Computed values

Compound; Case; Method; Remark; Net Al growth per cycle (300 °C) [atoms/nm²]; Net Ni growth per cycle (300 °C) [atoms/nm²]; Net Al growth per cycle (400 °C) [atoms/nm²]; Net Ni growth per cycle (400 °C) [atoms/nm²]
thermal ALD of NiAl on Al/Ni-terminated NiAl(110) from Ni(dmap)2, then Al(C2H5)3; doses: 10 Pa for 2 s then 100 Pa for 10 s, with 5 s purges, dmap: 1-dimethylamino-2-propoxide; a mean-field microkinetic model on RPBE//rev-vdW-DF2 (worse than guessing on published processes); "this model missed its lab check; growth from the precursor alone may be false; the model has no sink for the precursor's carbon, so any that stays limits growth; no growth of NiAl, with solid C favoured; that may be false, as this functional puts deposition too far uphill"; 0.00; 0.00; 0.0089; 0.00